Relaxed structures from a DFT study of Zr on Si's site at the perfect 60° dislocation in Si (Fd-3m)

They can include metastable forms and reference structures, such as a clean host or a free molecule. Learned potentials proposed many of the starting structures, and made any amorphous part.

The defect in the dipole's cell (Si575Zr), relaxed in r2SCAN:
576
Lattice="18.2425 -18.9558 -1.0481 21.6862 18.9558 0.6063 0 0 15.3992" pbc="T T T"
Si 23.827 -0.412 -0.182
Si 25.963 0.44 -0.193
Si 17.627 -2.766 -0.061
Si 19.821 -16.199 0.007
Si 22.107 -15.401 0.021
Si 22.259 -5.928 0.049
Si 15.477 -3.6 0.007
Si 22.106 -3.563 -0.033
Si 24.316 -2.746 -0.014
Si 15.48 -15.431 0.064
Si 15.635 -13.08 0.133
Si 22.272 -13.033 0.07
Si 24.546 -12.271 0.111
Si 17.841 -12.25 0.087
Si 17.889 -9.891 0.105
Si 24.59 -9.877 0.108
Si 20.099 -9.087 0.081
Si 13.499 -6.834 0.144
Si 20.048 -6.724 0.05
Si 26.841 -6.651 0.122
Si 15.641 -5.952 0.086
Si 29.094 -3.305 0.14
Si 11.299 -3.181 0.142
Si 13.541 -9.151 0.173
Si 26.845 -9.077 0.167
Si 29.093 -5.758 0.186
Si 11.342 -9.88 0.341
Si 31.536 -2.631 0.349
Si 10.893 -0.933 0.33
Si 32.228 -0.322 0.444
Si 9.127 -6.142 0.48
Si 38.793 -0.423 0.509
Si 34.502 0.403 0.513
Si 6.913 -6.783 0.602
Si 9.143 -3.857 0.586
Si 34.947 2.737 0.726
Si 5.01 -2.726 0.753
Si 30.793 3.843 0.894
Si 33.024 6.77 0.877
Si 5.445 -0.397 0.968
Si 7.717 0.316 1.038
Si 1.144 0.415 0.971
Si 30.809 6.128 0.999
Si 8.403 2.623 1.133
Si 28.597 9.867 1.14
Si 29.045 0.916 1.15
Si 28.639 3.164 1.339
Si 10.843 3.29 1.342
Si 10.841 5.743 1.296
Si 26.44 6.817 1.336
Si 13.079 9.062 1.314
Si 26.397 9.136 1.306
Si 22.266 9.996 1.349
Si 24.338 13.119 1.346
Si 17.65 5.88 1.433
Si 24.3 5.93 1.395
Si 13.094 6.635 1.36
Zr 19.847 9.031 1.412
Si 15.331 9.867 1.372
Si 15.384 12.261 1.37
Si 22.137 12.318 1.391
Si 17.656 13.027 1.411
Si 24.481 15.457 1.416
Si 15.605 2.699 1.496
Si 22.314 2.733 1.543
Si 17.806 3.521 1.514
Si 24.461 3.576 1.475
Si 19.93 6.424 1.455
Si 17.828 15.395 1.46
Si 20.116 16.19 1.473
Si 13.97 -0.469 1.674
Si 20.54 -0.418 1.728
Si 16.11 0.369 1.664
Si 22.719 0.394 1.734
Si 27.185 -0.294 1.756
Si 18.756 -15.398 1.944
Si 18.756 -3.571 1.88
Si 25.545 -3.503 1.943
Si 14.373 -2.817 1.927
Si 20.941 -2.765 1.87
Si 16.519 -16.235 1.967
Si 18.927 -13.038 2.001
Si 21.166 -12.238 1.996
Si 21.217 -9.871 2.005
Si 16.794 -9.098 2.035
Si 23.454 -9.082 2.022
Si 16.737 -6.746 2.011
Si 23.419 -6.702 1.985
Si 18.921 -5.931 1.967
Si 25.654 -5.887 2.023
Si 12.361 -3.913 2.046
Si 27.785 -2.609 2
Si 14.575 -12.261 2.066
Si 14.611 -9.925 2.094
Si 27.967 -9.923 2.111
Si 30.225 -6.619 2.136
Si 12.434 -6.194 2.122
Si 32.514 -5.877 2.245
Si 10.237 -9.163 2.303
Si 32.636 -3.491 2.281
Si 34.983 -2.754 2.347
Si 31.168 0.714 2.265
Si 10.229 -6.864 2.365
Si 35.498 -0.425 2.434
Si 8.127 -2.952 2.548
Si 37.769 0.384 2.453
Si 5.865 -5.964 2.551
Si 5.939 -3.636 2.647
Si 33.954 3.617 2.669
Si 10.847 -0.9 2.776
Si 31.751 2.938 2.761
Si 34.055 5.946 2.773
Si 2.189 -0.391 2.898
Si 4.479 0.409 2.936
Si 8.569 -0.669 2.958
Si 4.952 2.745 2.994
Si 29.716 6.828 2.975
Si 29.7 9.13 3.034
Si 7.299 3.465 3.06
Si 7.418 5.856 3.093
Si 27.551 6.048 3.243
Si 9.707 6.597 3.197
Si 11.953 9.902 3.222
Si 25.327 9.932 3.241
Si 12.148 2.621 3.324
Si 14.284 5.875 3.307
Si 23.192 6.718 3.316
Si 16.425 9.073 3.334
Si 23.158 9.077 3.307
Si 25.344 12.262 3.257
Si 21.017 13.041 3.334
Si 25.56 2.794 3.419
Si 14.393 3.489 3.385
Si 27.646 3.723 3.371
Si 21.038 5.833 3.415
Si 16.52 6.691 3.351
Si 18.758 12.283 3.357
Si 21.19 15.4 3.39
Si 23.436 16.229 3.371
Si 12.69 0.302 3.503
Si 18.99 2.74 3.462
Si 21.197 3.493 3.482
Si 18.596 9.947 3.509
Si 17.221 -0.432 3.633
Si 19.384 0.393 3.623
Si 23.93 -0.399 3.684
Si 26.094 0.485 3.685
Si 22.11 -3.557 3.816
Si 17.635 -2.773 3.797
Si 24.326 -2.745 3.837
Si 19.82 -16.193 3.859
Si 15.465 -15.43 3.899
Si 22.103 -15.393 3.871
Si 22.27 -13.028 3.919
Si 17.839 -12.251 3.934
Si 20.099 -9.086 3.928
Si 20.049 -6.721 3.896
Si 15.64 -5.959 3.941
Si 22.262 -5.924 3.897
Si 15.488 -3.606 3.852
Si 11.223 -3 3.856
Si 15.629 -13.076 3.97
Si 24.543 -12.267 3.958
Si 17.888 -9.891 3.953
Si 24.588 -9.875 3.956
Si 26.843 -9.077 4.016
Si 13.512 -6.874 4.049
Si 26.837 -6.653 3.97
Si 29.086 -5.762 4.031
Si 29.079 -3.312 3.981
Si 13.544 -9.184 4.052
Si 11.338 -9.904 4.195
Si 31.502 -2.637 4.188
Si 32.057 -0.301 4.205
Si 9.139 -6.096 4.319
Si 34.401 0.414 4.322
Si 6.926 -6.755 4.445
Si 9.138 -3.798 4.412
Si 38.805 -0.423 4.366
Si 5.016 -2.747 4.62
Si 34.922 2.738 4.559
Si 33.014 6.744 4.735
Si 1.133 0.423 4.817
Si 30.801 3.785 4.77
Si 5.536 -0.422 4.857
Si 30.801 6.083 4.862
Si 7.88 0.288 4.975
Si 8.431 2.624 4.994
Si 28.615 9.892 4.987
Si 26.428 6.857 5.133
Si 26.414 9.168 5.137
Si 10.854 3.294 5.201
Si 10.844 5.744 5.151
Si 24.299 5.941 5.239
Si 13.092 6.634 5.212
Si 13.057 9.059 5.178
Si 15.3 9.861 5.244
Si 22.044 9.882 5.224
Si 22.099 12.243 5.247
Si 15.387 12.257 5.225
Si 24.31 13.066 5.208
Si 15.611 2.721 5.343
Si 28.716 2.984 5.325
Si 24.45 3.583 5.331
Si 17.671 5.902 5.288
Si 19.885 6.694 5.289
Si 19.835 9.065 5.289
Si 17.654 13.056 5.281
Si 17.825 15.412 5.325
Si 24.473 15.421 5.28
Si 20.115 16.194 5.325
Si 22.318 2.713 5.41
Si 17.827 3.534 5.367
Si 13.844 -0.505 5.498
Si 16.011 0.373 5.499
Si 20.552 -0.42 5.559
Si 22.726 0.381 5.564
Si 18.761 -3.576 5.735
Si 20.943 -2.766 5.72
Si 27.247 -0.321 5.679
Si 16.504 -16.229 5.811
Si 18.748 -15.4 5.793
Si 21.163 -12.241 5.847
Si 23.414 -6.707 5.836
Si 18.929 -5.933 5.819
Si 12.293 -3.74 5.809
Si 25.541 -3.512 5.797
Si 14.38 -2.813 5.764
Si 18.922 -13.04 5.851
Si 14.593 -12.275 5.921
Si 21.212 -9.873 5.855
Si 16.801 -9.096 5.886
Si 23.45 -9.086 5.872
Si 16.746 -6.743 5.862
Si 12.388 -6.064 5.938
Si 25.649 -5.894 5.875
Si 27.786 -2.639 5.859
Si 14.631 -9.95 5.953
Si 27.96 -9.919 5.965
Si 30.223 -6.612 5.985
Si 10.247 -9.144 6.146
Si 32.513 -5.867 6.09
Si 32.634 -3.474 6.124
Si 10.223 -6.842 6.205
Si 34.976 -2.736 6.198
Si 31.37 0.657 6.222
Si 35.456 -0.404 6.25
Si 37.748 0.391 6.285
Si 5.883 -5.957 6.406
Si 8.187 -2.95 6.42
Si 29.091 0.883 6.404
Si 5.983 -3.627 6.511
Si 33.999 3.628 6.531
Si 31.814 2.939 6.633
Si 34.073 5.953 6.628
Si 2.168 -0.392 6.727
Si 4.438 0.417 6.746
Si 4.95 2.748 6.835
Si 29.709 6.849 6.815
Si 8.77 -0.726 6.915
Si 7.297 3.479 6.9
Si 7.415 5.865 6.938
Si 29.71 9.149 6.879
Si 9.704 6.603 7.046
Si 27.575 3.891 7.136
Si 27.504 6.174 7.06
Si 23.143 9.085 7.139
Si 11.942 9.907 7.079
Si 25.329 9.912 7.085
Si 25.363 12.249 7.113
Si 12.151 2.591 7.181
Si 14.392 3.481 7.238
Si 14.28 5.867 7.159
Si 21.016 5.908 7.218
Si 16.514 6.685 7.197
Si 23.199 6.73 7.167
Si 16.473 9.065 7.158
Si 18.716 9.853 7.196
Si 18.769 12.226 7.184
Si 21.008 13.029 7.18
Si 21.181 15.389 7.236
Si 23.418 16.226 7.212
Si 18.998 2.743 7.313
Si 25.564 2.793 7.256
Si 21.184 3.546 7.305
Si 17.222 -0.422 7.447
Si 12.754 0.277 7.426
Si 23.83 -0.418 7.527
Si 19.399 0.396 7.454
Si 25.963 0.441 7.508
Si 17.628 -2.764 7.639
Si 19.82 -16.199 7.707
Si 22.105 -15.402 7.72
Si 22.259 -5.928 7.749
Si 15.479 -3.598 7.707
Si 22.106 -3.563 7.667
Si 24.318 -2.75 7.69
Si 15.48 -15.427 7.764
Si 15.635 -13.078 7.833
Si 22.27 -13.034 7.769
Si 24.543 -12.272 7.81
Si 17.841 -12.248 7.787
Si 17.888 -9.89 7.805
Si 24.582 -9.877 7.808
Si 20.099 -9.086 7.781
Si 13.501 -6.833 7.844
Si 20.047 -6.724 7.75
Si 26.839 -6.652 7.82
Si 15.642 -5.951 7.786
Si 29.092 -3.303 7.839
Si 11.3 -3.179 7.841
Si 13.546 -9.15 7.872
Si 26.834 -9.077 7.866
Si 29.091 -5.757 7.885
Si 11.349 -9.88 8.039
Si 31.532 -2.629 8.048
Si 10.893 -0.931 8.03
Si 32.227 -0.32 8.143
Si 9.129 -6.142 8.18
Si 38.793 -0.422 8.208
Si 34.498 0.415 8.213
Si 6.914 -6.783 8.301
Si 9.145 -3.857 8.286
Si 34.945 2.745 8.427
Si 4.991 -2.746 8.453
Si 30.796 3.842 8.594
Si 33.026 6.77 8.577
Si 5.435 -0.411 8.667
Si 7.71 0.309 8.737
Si 1.144 0.414 8.671
Si 30.812 6.128 8.699
Si 29.046 0.914 8.85
Si 8.399 2.619 8.832
Si 28.599 9.867 8.838
Si 28.642 3.163 9.038
Si 10.841 3.287 9.041
Si 10.838 5.741 8.995
Si 26.438 6.818 9.036
Si 13.08 9.06 9.014
Si 26.399 9.137 9.005
Si 24.303 13.069 9.046
Si 17.676 5.91 9.133
Si 24.295 5.937 9.094
Si 13.091 6.633 9.059
Si 19.889 6.706 9.134
Si 19.838 9.07 9.101
Si 15.338 9.862 9.073
Si 22.049 9.878 9.071
Si 22.096 12.238 9.092
Si 15.388 12.258 9.07
Si 17.663 13.022 9.111
Si 24.457 15.421 9.116
Si 15.623 2.723 9.195
Si 22.313 2.742 9.244
Si 17.831 3.544 9.215
Si 24.46 3.583 9.174
Si 17.828 15.394 9.16
Si 20.115 16.191 9.172
Si 13.977 -0.459 9.374
Si 20.541 -0.416 9.428
Si 16.116 0.386 9.363
Si 22.719 0.399 9.436
Si 27.186 -0.295 9.455
Si 18.755 -15.396 9.643
Si 18.757 -3.57 9.58
Si 25.547 -3.508 9.643
Si 14.378 -2.809 9.626
Si 20.941 -2.764 9.57
Si 16.519 -16.233 9.666
Si 18.927 -13.037 9.7
Si 21.165 -12.238 9.695
Si 21.215 -9.871 9.706
Si 16.796 -9.098 9.736
Si 23.451 -9.082 9.723
Si 16.738 -6.745 9.712
Si 23.418 -6.703 9.685
Si 18.922 -5.93 9.667
Si 25.654 -5.89 9.723
Si 12.366 -3.907 9.745
Si 27.784 -2.609 9.701
Si 14.575 -12.26 9.766
Si 14.613 -9.924 9.795
Si 27.959 -9.924 9.805
Si 30.224 -6.619 9.833
Si 12.437 -6.189 9.821
Si 32.514 -5.877 9.94
Si 10.246 -9.162 9.999
Si 32.634 -3.489 9.978
Si 34.978 -2.743 10.035
Si 31.168 0.714 9.965
Si 10.232 -6.862 10.064
Si 35.496 -0.416 10.129
Si 5.867 -5.962 10.249
Si 8.126 -2.951 10.246
Si 37.768 0.387 10.151
Si 5.939 -3.636 10.346
Si 33.954 3.62 10.371
Si 10.847 -0.898 10.475
Si 31.752 2.938 10.461
Si 34.055 5.948 10.474
Si 2.188 -0.396 10.596
Si 4.477 0.406 10.635
Si 8.569 -0.669 10.657
Si 4.951 2.743 10.692
Si 29.718 6.827 10.673
Si 29.711 9.13 10.726
Si 7.297 3.464 10.758
Si 7.416 5.855 10.792
Si 27.553 6.047 10.939
Si 9.704 6.596 10.896
Si 11.941 9.903 10.91
Si 25.312 9.937 10.923
Si 12.149 2.622 11.022
Si 14.284 5.875 11.005
Si 16.518 6.691 11.043
Si 23.191 6.728 11.019
Si 16.477 9.071 11.007
Si 23.138 9.084 10.991
Si 18.72 9.858 11.007
Si 18.772 12.231 11.035
Si 25.346 12.263 10.956
Si 21.013 13.032 11.027
Si 25.562 2.795 11.115
Si 14.396 3.492 11.084
Si 21.179 3.55 11.147
Si 27.648 3.722 11.069
Si 21.008 5.911 11.065
Si 21.189 15.393 11.086
Si 23.433 16.222 11.069
Si 12.691 0.304 11.202
Si 18.994 2.745 11.162
Si 17.223 -0.426 11.33
Si 19.387 0.397 11.324
Si 23.934 -0.406 11.377
Si 26.095 0.486 11.383
Si 22.11 -3.557 11.515
Si 17.636 -2.769 11.495
Si 24.328 -2.75 11.535
Si 19.82 -16.193 11.557
Si 15.465 -15.43 11.6
Si 22.103 -15.393 11.569
Si 22.27 -13.028 11.618
Si 17.839 -12.251 11.634
Si 20.099 -9.086 11.629
Si 20.049 -6.722 11.596
Si 15.64 -5.957 11.641
Si 22.262 -5.924 11.597
Si 15.489 -3.603 11.551
Si 11.223 -2.998 11.554
Si 15.629 -13.076 11.671
Si 24.543 -12.267 11.658
Si 17.888 -9.891 11.654
Si 24.588 -9.875 11.656
Si 26.844 -9.078 11.715
Si 13.512 -6.873 11.748
Si 26.838 -6.654 11.67
Si 29.087 -5.763 11.73
Si 29.079 -3.312 11.681
Si 13.544 -9.183 11.753
Si 11.338 -9.903 11.896
Si 31.502 -2.637 11.887
Si 32.057 -0.301 11.905
Si 9.14 -6.095 12.017
Si 34.401 0.414 12.022
Si 6.927 -6.755 12.141
Si 9.139 -3.797 12.109
Si 38.805 -0.423 12.062
Si 5.016 -2.746 12.319
Si 34.922 2.738 12.26
Si 33.014 6.745 12.436
Si 1.133 0.423 12.514
Si 30.801 3.785 12.47
Si 5.536 -0.421 12.557
Si 30.801 6.083 12.561
Si 7.88 0.289 12.674
Si 8.431 2.625 12.692
Si 28.622 9.892 12.672
Si 10.844 5.745 12.849
Si 26.43 6.857 12.828
Si 26.424 9.168 12.808
Si 10.854 3.295 12.899
Si 24.3 5.941 12.937
Si 13.092 6.634 12.908
Si 13.056 9.06 12.85
Si 19.837 9.068 12.917
Si 15.299 9.861 12.902
Si 22.049 9.883 12.922
Si 22.1 12.243 12.942
Si 15.387 12.257 12.92
Si 17.656 13.053 12.946
Si 24.311 13.067 12.907
Si 15.611 2.722 13.042
Si 28.717 2.984 13.024
Si 24.451 3.583 13.027
Si 17.671 5.904 12.982
Si 19.884 6.699 12.985
Si 17.826 15.41 12.998
Si 24.474 15.422 12.979
Si 20.115 16.195 13.018
Si 22.315 2.719 13.068
Si 17.827 3.536 13.065
Si 13.844 -0.505 13.197
Si 16.011 0.374 13.198
Si 22.724 0.385 13.242
Si 20.552 -0.419 13.258
Si 18.761 -3.576 13.433
Si 20.943 -2.766 13.419
Si 27.248 -0.321 13.378
Si 16.505 -16.231 13.51
Si 18.748 -15.401 13.492
Si 21.163 -12.241 13.547
Si 23.415 -6.707 13.536
Si 18.929 -5.933 13.518
Si 12.292 -3.739 13.509
Si 25.542 -3.513 13.496
Si 14.379 -2.813 13.463
Si 18.923 -13.041 13.551
Si 14.593 -12.275 13.621
Si 21.214 -9.873 13.556
Si 16.8 -9.097 13.586
Si 23.452 -9.087 13.573
Si 16.746 -6.743 13.562
Si 12.387 -6.064 13.637
Si 25.65 -5.895 13.575
Si 27.787 -2.64 13.559
Si 14.629 -9.95 13.654
Si 27.968 -9.919 13.66
Si 30.225 -6.613 13.683
Si 10.241 -9.144 13.845
Si 32.513 -5.867 13.786
Si 32.636 -3.475 13.821
Si 10.221 -6.842 13.905
Si 34.982 -2.748 13.886
Si 35.459 -0.413 13.945
Si 31.37 0.657 13.922
Si 37.749 0.388 13.983
Si 5.886 -5.956 14.104
Si 8.19 -2.95 14.118
Si 29.091 0.883 14.105
Si 5.986 -3.625 14.209
Si 33.999 3.626 14.233
Si 31.813 2.938 14.334
Si 34.072 5.951 14.329
Si 2.169 -0.387 14.425
Si 4.439 0.421 14.445
Si 4.951 2.751 14.534
Si 29.708 6.849 14.514
Si 8.771 -0.725 14.615
Si 7.299 3.48 14.599
Si 7.417 5.866 14.637
Si 29.703 9.149 14.575
Si 9.707 6.604 14.745
Si 18.595 9.932 14.703
Si 27.573 3.892 14.834
Si 27.503 6.174 14.757
Si 16.419 9.068 14.827
Si 23.192 9.082 14.808
Si 11.954 9.907 14.768
Si 25.366 9.912 14.76
Si 25.367 12.252 14.81
Si 12.149 2.59 14.879
Si 14.389 3.478 14.937
Si 14.28 5.866 14.857
Si 21.04 5.855 14.88
Si 16.514 6.686 14.889
Si 23.206 6.725 14.87
Si 18.757 12.271 14.864
Si 21.011 13.037 14.871
Si 21.181 15.396 14.932
Si 23.42 16.232 14.911
Si 18.995 2.744 15.012
Si 25.562 2.791 14.953
Si 21.198 3.507 14.975
Si 17.221 -0.425 15.145
Si 12.753 0.276 15.125
Si 19.397 0.395 15.155
